Calculated properties

With GGA-PBEsol, we obtain for SnGePb$_6$ (Pmm2) (under 1 GPa) a density of states within about 0.2 eV of the Fermi energy of 0.261 states/eV per atom.
With LDA, we obtain for Fe3GaCd2 (P4/mmm) (remark: doubtful: it relaxed to a cell whose proportions differ from the given one's by over 8%) a net magnetic moment μ of 0.96 μ_B/atom.
Calculations on C$_{20}$H$_{10}$N$_2$ (P$\bar{1}$) (under 4 GPa) with TASK yield an orientationally averaged effective hole mass (harmonic average) of 2.041 m_0.
Calculations on AgBi$_3$O$_6$ (P2/m) with MACE-MPA-0 (machine-learned potential) yield a bulk modulus B of 80 GPa.
Calculations on Mg$_2$AlTaO$_6$ (R3) (constrained to the Mg$_2$ScTaO$_6$ lattice) with HSE06 yield a calculated minimum direct band gap of 6.135 eV.
Calculations on Cs$_5$AuAs$_2$ (R$\bar{3}$m) with HSE06 yield an E$_{form}$ of -0.43 eV/atom.
Calculations on Y$_4$SiO$_8$ (C2/m) with MACE-MPA-0 (machine-learned potential) (remark: without LO-TO splitting) yield a highest phonon wavenumber at q = 0 (without LO–TO splitting) of 918 cm^-1.
With GGA-PBEsol, we obtain for Ba$_2$ZnF$_6$ (I4/mmm) an onset of the high-absorption region (α ≥ 10/μm) of 6.223 eV, an optical reflectivity at a wavelength of 589 nm of 6.392 %, a RI at 589 nm of 1.677, an extinction coefficient at 589 nm of 0.000, a RI at 193 nm of 1.951 and an extinction coefficient at 193 nm of 0.195.